{"formula": "Li5TlIn", "sg": "R3m", "case": "Sn substituting for Tl, 1 in 4", "xc": "LDA", "substitution energy [eV]": -0.57}
{"formula": "In2SeS", "sg": "No. 164", "xc": "LDA", "lowest optical phonon frequency at Γ (imaginary shown as negative) [cm-1]": 19.91}